According to r2SCAN+D3(BJ)-ATM, neutral O at an interstitial site in In7GaP4As4 (Pmm2, orthorhombic) (relative to the pure elements, supercell of 32 atoms) has a defect formation energy of -1.39 eV.
According to rev-vdW-DF2, a neutral Ir vacancy in V6IrGe (Pm-3) (32-atom cell, from the pure elements) (remark: doubtful: it includes the strain energy of another functional's geometry) has a defect formation energy of 4.89 eV.